Calculated properties

Within HSE, SrZnGaGe₂ (I4̄m2, no. 119) (lattice parameters set to SrMgGaGe₂ values) is found to have a calculated band gap of 0.0 eV.
ordered Al₁.₅Ga₀.₅STe₂ (P1, no. 1) was studied in HSE, where its calculated band gap equals 2.8 eV.